Simulation summary

BaK2S2 in P-3m1 by HSE06@PBE => calculated energy gap 3.72 eV
SnNBr, freestanding sheet by DFT (LDA) => conduction band minimum below the vacuum level 4.94 eV
LiVCl4 in I4_1md, No. 109 by DFT (PBE) => calculated energy gap 0.00 eV
Nb3W2Mo in P3m1, +0.8% uniaxial strain along [11-20] by optB88-vdW => cell volume per atom 17.1 Å³/atom
ZrTi3Si4 in Pmmm, No. 47 by DFT (PBEsol) => cell volume per atom 15.0 Å³/atom
RhCuAl3 in P-3m1, No. 164 by SevenNet-l3i5 (machine-learned potential) => elastic modulus C44 32.51 GPa, polycrystalline Poisson's ratio ν (Hill average) 0.359, polycrystalline longitudinal sound velocity 5.842 km s⁻¹, vt (polycrystal) 2.739 km s⁻¹, Debye temperature ΘD from the average sound velocity 368.5 K
ScInAl4N6 in Cm, No. 8, (001) in-plane biaxial strain of -1.5% by DFT (PBE) => cell volume per atom 11.7 Å³/atom
sphalerite (ZnS), (001) in-plane biaxial strain of +0.8% by DFT (PBEsol) => static dielectric constant 9.1; vs experimental value: unstrained ZnS (cubic, F-43m): static permittivity 8 (298 K)